Simulation summary

Q: What does HSE06 give for tetragonal Ni₂YbP₂(100) surface (space group I4/mmm) (film 7.7 angstroms in thickness) (remark: doubtful: it includes the strain energy of another functional's geometry)?
A: The E_surf is 1.37 J/m2.

Task: estimate the HSE06 result for tetragonal NbTa₄Ge₃(001) surface (space group I4/mcm) (film 11.4 angstroms in thickness) (remark: doubtful: it includes the strain energy of another functional's geometry).
Answer: E_surf 1.98 J/m2

Q: What does HSE06 give for the (10-10) surface of BaRh2Sb (space group R-3m) (3.9 Å film) (remark: doubtful: it includes the strain energy of another functional's geometry)?
A: The E_surf is 1.14 J/m2.

Q: What does PET-OMAD-S (machine-learned potential) give for monoclinic NbZrLaN₃(100) surface (space group P2₁/m) (film 11.2 angstroms in thickness)?
A: The E_surf is 1.97 J/m2.

Task: estimate the LDA result for tetragonal Pb₄GeSe₅(110) surface (space group I4) (film 13.4 angstroms in thickness) (remark: doubtful: it includes the strain energy of another functional's geometry).
Answer: E_surf 0.41 J/m2

Task: estimate the r2SCAN result for cubic TiNaCs₂F₆(110) surface (space group Fm3̄m) (film 6.2 angstroms in thickness) (remark: doubtful: the reference from which the result counts may be unsound).
Answer: E_surf 0.31 J/m2

Q: What does r2SCAN+rVV10 give for the (110) surface of Ta2SnO6 (space group C2/m) (7.1 Å film) (remark: doubtful: it includes the strain energy of another functional's geometry)?
A: The E_surf is 0.70 J/m2.

Task: estimate the MACE-MPA-0 (machine-learned potential) result for triclinic Cu₂NiLa(110) surface (space group P1̄) (film 12.1 angstroms in thickness).
Answer: E_surf 0.98 J/m2

Q: What does HSE06 give for tetragonal PdRhFe(100) surface (space group P4/nmm) (film 5.4 angstroms in thickness) (remark: doubtful: it includes the strain energy of another functional's geometry)?
A: The E_surf is 1.71 J/m2.

Q: What does PBEsol give for cubic ZnCuRhHf(110) surface (space group F4̄3m) (film 10.9 angstroms in thickness)?
A: The E_surf is 1.78 J/m2.

Task: estimate the r2SCAN result for orthorhombic Bi₂BaO₆(010) surface (space group Fddd) (film 8.1 angstroms in thickness).
Answer: E_surf 0.75 J/m2

Task: estimate the PBEsol result for cubic IrBaGe(001) surface (space group P2₁3) (film 6.7 angstroms in thickness).
Answer: E_surf 0.87 J/m2